{"formula": "amorphous In-Ga-O with In:Ga = 3:1", "case": "O atom (bonded to 3 In; 2.38 Å from the defect) at interstitial H (charge -1; as H on metal; nearest metals In at 2.0 Å, In at 2.1 Å, In at 2.1 Å, In at 2.4 Å and In at 4.0 Å)", "xc": "LAK on r2SCAN geometries", "remark": "such values missed their lab check; a learned potential made the glass; usually not the lowest form at this charge", "C_Q (e²qQ/h) of ¹⁷O [MHz]": 5.68}
{"formula": "wurtzite-type AlN with calcium substituted on 8.33% and hafnium on 8.33% of the cation sites", "case": "(0001) film, 0% biaxial strain, Al40Ca4Hf4N48 SQS cell, homogeneous polarization switching via the h-BN-like structure", "xc": "r2SCAN", "remark": "not checked against measurements", "polarization reversal barrier [meV per formula unit]": 369.7, "relative energy of the reversed state (initial state = 0, dopants not redistributed) [meV per formula unit]": 16.0, "spontaneous polarization Ps (half the switched charge along c) [μC cm⁻²]": 122.6}
{"formula": "ordered Hf0.5Zr0.5O2", "sg": "P-1", "case": "scandium incorporated on the hafnium sublattice (Sc_Hf), chemically ordered alloy", "xc": "r2SCAN", "Bader charge of the Sc atom in charge state +1 [e]": 2.11, "Bader charge of the Sc atom in charge state -1 [e]": 2.12}
{"formula": "monoclinic gallium(III) oxide", "case": "magnesium–nitrogen complex (Mg_Ga–N_O), charge +3, spin 1/2, on the O site with 3 Ga at a mean 1.91 Å and the Ga site with 6 O at a mean 2.00 Å, about C1 symmetry, nucleus: Ga with 3 O at 1.78 to 1.81 Å and 1 N at 2.17 Å, 2.17 Å from the atom with the most spin", "xc": "r2SCAN on HSE06 geometries", "e²qQ/h for ⁶⁹Ga [MHz]": 69.0, "spin density integrated over the atom's Voronoi cell [electrons]": 0.000}
{"formula": "initially clean a-Al2O3 after O → 2 Br exchange at 2.7 O sites per nm²", "case": "reaction O(surface) + Br2(g) → 2 Br(surface) + 1/2 O2(g), in-plane supercell area: 1.11 nm2", "xc": "r2SCAN+rVV10", "remark": "not checked against measurements; a rebuilt layer, which a real surface needn't reach; one patch of a glass that a learned potential made", "mean reaction energy between zero coverage and this coverage [eV]": -0.01}
{"formula": "non-crystalline In–Ga–Zn oxide with [In]:[Ga]:[Zn] = 1:3:6", "case": "O atom (bonded to 1 Ga and 3 Zn; 3.13 Å from the defect) at an O vacancy holding two H (charge 0; as two H on metals; the missing O was bonded to 4 Zn; nearest metals Zn at 1.8 Å, Zn at 2.1 Å, Zn at 2.4 Å, Zn at 2.8 Å and Ga at 3.4 Å)", "xc": "LAK on r2SCAN geometries", "remark": "such values missed their lab check; a learned potential made the glass", "C_Q (e²qQ/h) of ¹⁷O [MHz]": 2.54}
{"formula": "4H-silicon carbide", "case": "platinum incorporated on the silicon sublattice (Pt_Si), 4H polytype, charge -2, spin 1, on the hexagonal site of Si, about C3v symmetry, nucleus: Si with 4 C at 1.82 to 1.91 Å, 3.1 Å from the atom with the most spin, mean of 3 alike", "xc": "DD-PBE0 on HSE06 geometries", "remark": "the ground state is unsure", "spin density integrated over the atom's Voronoi cell [electrons]": 0.007}
{"formula": "2H-tungsten disulfide", "sg": "P6_3/mmc", "case": "nitrogen–vacancy complex (N_S–V_W), 2H polytype, at the measured lattice, charge 0, Cs symmetry, local vibrational mode: the 2nd highest of 2", "xc": "r2SCAN", "fractional contribution of the defect's nitrogen atom to the kinetic energy of the mode": 0.86, "squared amplitude of the normalised mass-weighted eigenvector on one S atom at a distance of 1.81 Å from the defect N": 0.04, "kinetic energy distribution (KED) fraction for one tungsten atom 2.05 Å from the defect's nitrogen": 0.03, "kinetic energy distribution (KED) fraction for one tungsten atom 2.02 Å from the defect's nitrogen": 0.02, "tilt of the defect N atom's oscillation direction away from the c-axis [degrees]": 89}
{"formula": "bare Rh(111)", "case": "band of the rock of CH3 bonded to two Rh (the lower in wavenumber of 2 such; one mode per cell) at the reacting site after the step AlMe3 → AlMe2* + Me*, 1.0 nm² cell", "xc": "rev-vdW-DF2", "remark": "such values missed their lab check in r2SCAN+rVV10; the product may have lower forms", "harmonic vibrational frequency [cm-1]": 649}
{"formula": "splitting of N2H4* into 2 NH2* on the iridium (111) facet bearing an acetylacetonate (acac) adlayer of 3.1 ligands per nm²", "case": "1.61 nm² cell, acac: acetylacetonate", "xc": "r2SCAN+rVV10//rev-vdW-DF2", "remark": "the same calculation in rev-vdW-DF2 missed its lab check on clean surfaces' barriers; the layer has a lower arrangement that the search missed; the search may have missed a lower arrangement of the layer; the clean surface's cell may differ in width", "transition-state energy relative to that on the clean surface, both referenced to the gas phase [eV]": 0.43}
{"formula": "amorphous Ga-Zn-O with Ga:Zn = 5:1", "case": "Ga atom (bonded to 4 O; 3.61 Å from the defect) at an O vacancy with one H 3.9 Å away (charge -1; as H on metal; the missing O was bonded to 2 Ga and 2 Zn; the metals nearest to the vacant site are Ga at 1.4 Å, Ga at 1.7 Å, Ga at 2.1 Å, Ga at 3.0 Å and Ga at 3.6 Å)", "xc": "r2SCAN", "remark": "not checked against measurements; a learned potential made the glass; metals trap two of the electrons; without the cell's charged background, about 0.2 eV higher per unit of positive charge; with the core hole its sign may differ", "initial-state Ga 1s binding energy relative to the average for gallium in the defect-free film [eV]": 0.01, "initial-state Ga 1s core-level binding energy shift relative to the same atom in the defect-free structure [eV]": -0.01}
{"formula": "first transition state in the aqueous cleavage of the Sn-O bond of Sn(OH)3-OSn(OH)2CH3 (a cluster model of a tin-oxo resist) by HF", "case": "3 further explicit waters, etchant at 1 mol/L, a path on which the metal first binds the new group; at this point: Sn-F forms and H transfer", "xc": "B3LYP-D4/C-PCM", "Sn-O bond distance (bond to the leaving group) [angstrom]": 2.158, "modulus of the imaginary frequency ωi [cm-1]": 68, "forming Sn–F bond distance [angstrom]": 3.096, "angle between the forming bond and the leaving-group bond [degrees]": 74}
{"formula": "amorphous In-Ga oxide (In:Ga = 1:2)", "case": "O atom (bonded to 1 In and 2 Ga; to 2 In and 2 Ga without the defect; 2.96 Å from the defect) at an O vacancy holding one H (charge -1; as H on metal; the missing O was bonded to 3 Ga; nearest metals Ga at 1.6 Å, Ga at 2.1 Å, Ga at 2.9 Å, In at 3.1 Å and In at 3.4 Å)", "xc": "LAK on r2SCAN geometries", "remark": "such values missed their lab check; a learned potential made the glass; metals trap two of the electrons, and in HSE06 such forms are almost never as stable as charge +1; includes a lasting rearrangement of the glass", "C_Q (e²qQ/h) of ¹⁷O [MHz]": 5.78}
{"formula": "Pca2_1 ZrO2(001) ferroelectric capacitor with RuAl(110) top and bottom electrodes in short circuit", "case": "8 cation planes thick, CsCl-type RuAl strained to fit the film, abrupt single-domain model, polarization counted from cubic fluorite, polarized from bottom to top, with one O moved from the film's outermost layer into the electrode at the top interface, one per 80 Å², neutral cell", "xc": "PBEsol with a finer k-mesh on r2SCAN+rVV10 geometries", "remark": "the same calculation in r2SCAN+rVV10 missed its lab check; includes a change in the film far from the defect; includes a slide or shear of the stack", "energy to transfer that O atom into the electrode [eV]": 1.85}
{"formula": "ordered Ga0.125Al0.875N", "sg": "Cm", "case": "platinum incorporated on the gallium sublattice (Pt_Ga), ordered alloy, chemical potentials referenced to the elemental phases", "xc": "rev-vdW-DF2 with HSE06 band edges", "remark": "not checked against measurements", "E_form (EF at midgap) [eV]": 5.82, "lowest-formation-energy charge state at midgap [e]": 0.00}
{"formula": "gaseous IrMe2", "case": "name: dimethyliridium", "xc": "binary-encounter-Bethe (BEB) theory on G0W0 levels//ωB97X-D3(BJ)", "remark": "not checked against measurements", "8 eV total electron ionisation (EI) cross-section [Å²]": 0.00689, "10 eV total electron ionisation (EI) cross-section [Å²]": 0.811, "12 eV total electron ionisation (EI) cross-section [Å²]": 1.93, "15 eV total electron ionisation (EI) cross-section [Å²]": 3.92, "20 eV total electron ionisation (EI) cross-section [Å²]": 7.34, "30 eV total electron ionisation (EI) cross-section [Å²]": 11.6}
{"formula": "(0001)-oriented wurtzite Zn0.67Mg0.33O between short-circuited aluminum-terminated RuAl(001) electrodes", "case": "8 cation layers, ordered alloy with the minority cation in zigzag chains, CsCl-structure RuAl electrodes strained to the film's in-plane lattice, abrupt interfaces, single domain, layer 1 at the interface the polarization points away from", "xc": "r2SCAN+rVV10", "remark": "not checked against measurements; the electrode is strained by up to 5.9%", "DOS at the Fermi level in cation layer 7 [per eV per cation]": 0.015, "DOS at the Fermi level in cation layer 8 [per eV per cation]": 0.068}
{"formula": "zincblende gallium phosphide", "case": "nitrogen–hydrogen complex (N_P–H_i), defect charge of -1", "xc": "r2SCAN", "remark": "such values missed their lab check, which had only other elements; one k-point can split like atoms by about 0.3 eV", "initial-state P 2p BE shift vs. the perfect crystal (avg. of 3 atoms, 4.6 Å from defect center) [eV]": -0.27}
{"formula": "cubic yttria", "case": "iron incorporated on the yttrium sublattice (Fe_Y), lattice site of multiplicity 8 and Wyckoff letter a, bonded to 6 O, bond lengths averaging 2.28 Å", "xc": "DD-RSH-CAM", "remark": "less sure for a partly filled d or f shell; the host's gap may be too wide; this method missed its lab check", "acceptor ionization energy (-1/0) [eV]": 4.65, "(-1/0) charge transition level below the CBM [eV]": 2.43}
{"formula": "amorphous phase of La2Hf2O7", "case": "reaction La-O + HF → La-F + H-O of one molecule with one La-O bond, at one 2.43 Å bond picked for a low transition state, with the attacked La bonded to 5 O, and the leaving O to 1 Hf and 2 La at angles of 118° and 129° to the bond, before the molecule comes", "xc": "r2SCAN+rVV10", "remark": "a learned potential made the glass", "atoms-in-molecules (AIM) charge on the La undergoing attack [e]": 2.14, "QTAIM charge of the leaving O atom [e]": -1.34}
{"formula": "zirconium disilicide (ZrSi2)", "sg": "Cmcm", "case": "argon at an interstitial site (Ar_i), other low-energy position, Ar in place of a host Si pushed off-site, Ar neighbors Zr ×2 and Si ×7, Ar offset 0.66 Å from the nearest regular Si lattice site", "xc": "r2SCAN", "remark": "not checked against measurements", "ΔE without ZPE vs. the lowest-energy r2SCAN site (Ar next to 2 Zr and 7 Si, host Si off-lattice) [eV]": 0.03}
{"formula": "Ga/Y co-doped rocksalt AlN with 12.5% Ga and 12.5% Y on the cation sites", "case": "zero external stress, random alloy modelled by one Al36Ga6Y6N48 SQS", "xc": "r2SCAN+rVV10", "effective CN of Al": 5.7, "average bond distance of Al to its bonded neighbors [angstrom]": 2.051, "effective CN of Y": 5.9, "average bond distance of Y to its bonded neighbors [angstrom]": 2.255, "effective CN of Ga": 5.6, "average bond distance of Ga to its bonded neighbors [angstrom]": 2.098}
{"formula": "a free-standing (101) film of 6 cation layers cut from tetragonal (P42/nmc) ZrO2", "case": "indexed on a 3.6 × 3.6 × 5.2 Å cell, bare, doped with 2 Nd for Zr and 1 O vacancy per 45 Å² cell, dopants in the middle layers", "xc": "one-shot HSE06 on r2SCAN+rVV10 orbitals and geometries", "remark": "not checked against measurements; the doped film is only metastable; the k-mesh can miss a band edge; 4f levels left out", "surface ionization potential on the side where the vacuum level lies higher [eV]": 7.89, "ionization potential (IP) at the face with the lower vacuum level [eV]": 7.37, "depth of the conduction band minimum below the higher of the two surface vacuum levels [eV]": 2.92, "electron affinity of the surface with the lower vacuum level [eV]": 2.39, "calculated band gap (counting any surface states) [eV]": 4.98}
{"formula": "diffusion of the Si self-interstitial along the coincidence interface of tetragonal MoSi2(110) with TiN(001)", "case": "6:12 supercell match, relative rotation 1.7°, with the strain (2.7% and -3.8%) applied to TiN", "xc": "RPBE", "remark": "the same calculation in r2SCAN missed its lab check; an idealized interface", "E_segr vs the same defect in bulk MoSi2 (<0 = bound) [eV]": -3.50}
{"formula": "gaseous BCl2(iPr-amd)", "case": "name: dichloro(N,N'-diisopropylacetamidinato)borane", "xc": "G0W0@ωB97X-D3(BJ)//ωB97X-D3(BJ)", "binding energy of occupied level 7, counted from the highest, with levels of like energy grouped [eV]": 12.4, "binding energy of occupied level 8, counted from the highest, with levels of like energy grouped [eV]": 12.7, "binding energy of occupied level 9, counted from the highest, with levels of like energy grouped [eV]": 13.0, "binding energy of occupied level 10, counted from the highest, with levels of like energy grouped [eV]": 13.2, "binding energy of occupied level 11, counted from the highest, with levels of like energy grouped [eV]": 13.8, "binding energy of occupied level 12, counted from the highest, with levels of like energy grouped [eV]": 14.0}
{"formula": "single Fe adatom at a type-A step edge (square microfacet) of Co(0001)", "xc": "transition-state theory on RPBE", "remark": "the same calculation in r2SCAN+rVV10 missed its lab check on barriers", "k_hop,down per path (T = 25 °C) [s⁻¹]": 5.4, "k_hop,down per path (T = 100 °C) [s⁻¹]": 1200, "k_hop,down per path (T = 250 °C) [s⁻¹]": 540000, "k_hop,down per path (T = 400 °C) [s⁻¹]": 1.6e+07}
{"formula": "gaseous TeMe(NHtBu)", "case": "name: (tert-butylamido)(methyl)tellurium", "xc": "PBE0-D3(BJ)//ωB97X-D3(BJ)", "remark": "not checked against measurements", "IP_vert [eV]": 7.62, "AEA [eV]": 0.14, "VDE of the anion [eV]": 1.34}
{"formula": "hafnia (HfO2)", "sg": "Pca2_1", "case": "fluorine–lanthanum complex (F_O–La_Hf), charge +1, spin 1/2, on the O site with 3 Hf at a mean 2.10 Å, about C1 symmetry, nucleus: Hf with 7 O at 2.01 to 2.33 Å, 2.09 Å from the atom with the most spin", "xc": "HSE06", "remark": "a lower, rearranged state exists; the electron may be partly the host's own; the isotropic part lacks core polarization", "¹⁷⁷Hf HFC principal value Aii (lowest in magnitude) [MHz]": -22.7, "intermediate-magnitude principal value of the ¹⁷⁷Hf hyperfine tensor [MHz]": -24.0, "¹⁷⁷Hf principal hyperfine coupling constant (largest in magnitude) [MHz]": -26.5}
{"formula": "5-atom Zn nucleus on a Ti(0001) substrate", "case": "non-reacted adsorption configuration", "xc": "PBEsol", "remark": "the same calculation in r2SCAN+rVV10 missed its lab check; a larger cell may hold a lower, longer shape; the program warned about an electronic state; the slab's magnetism may be an artefact; the heaped form may be barely stable, or a saddle", "energy of the non-flat (heaped or upright) geometry referenced to the flat-lying geometry [eV]": 1.28}
{"formula": "low quartz (silica)", "case": "zirconium–vacancy complex (Zr_Si–V_Si), total spin moment of 0 μB in the 0 charge state and 1 μB in the -1 charge state", "xc": "r2SCAN", "remark": "a lower electronic state was found; such energies were too low in their lab check", "vertical PL energy, conduction band electron captured by the defect at q = 0 [eV]": 0.64, "vertical electron photoionization energy of the defect in charge state -1 [eV]": 6.56, "vertical hole photoionization energy of the defect in charge state 0 [eV]": 5.97}
{"formula": "amorphous In-Ga-Zn oxide (In:Ga:Zn = 2:3:1)", "case": "Zn atom (bonded to 4 O; 3.90 Å from the defect) at an O vacancy holding one H (charge -1; as H on metal; the missing O was bonded to 1 In, 1 Ga and 1 Zn; nearest metals In at 1.8 Å, Zn at 2.1 Å, Ga at 2.3 Å, In at 3.2 Å and In at 3.3 Å)", "xc": "r2SCAN", "remark": "not checked against measurements; a learned potential made the glass; it may ionize in a larger cell; metals trap two of the electrons, and in HSE06 such forms are almost never as stable as charge +1; includes a lasting rearrangement of the glass; without the cell's charged background, about 0.2 eV higher per unit of positive charge; with the core hole its sign may differ", "initial-state Zn 1s binding energy relative to the average for zinc in the defect-free film [eV]": -0.07, "initial-state Zn 1s core-level binding energy shift relative to the same atom in the defect-free structure [eV]": -0.17}
{"formula": "TiO2-terminated tetragonal SrTiO3(001), initially bare, with 7.4 O per nm² each replaced by 2 F", "case": "in-plane supercell area: 1.21 nm2", "xc": "r2SCAN+rVV10", "remark": "a rebuilt layer, which a real surface needn't reach; the slab may be too thin", "number of severed backbonds in the slab cell": 16}